Simulation summary

r2SCAN predicts that the (0001) Y<sub>4</sub>Rh<sub>9</sub>Ge<sub>5</sub> surface (R-3m) (a half layer of Ge termination above Y) has an electron work function of 3.10 eV.

r2SCAN gives the (100) surface of TmPtAl (Pnma) (ending in Tm over Al) an electron work function of 2.91 eV.

r2SCAN gives the (10-10) surface of DyMgIn (P-62m) (ending in Mg over In) an electron work function of 3.95 eV.

r2SCAN+rVV10 gives the (001) Ag<sub>2</sub>ZnSnTe<sub>2</sub>S<sub>2</sub> surface (Fmm2) (a half layer of Ag termination above 2 S) an electron work function of 4.81 eV.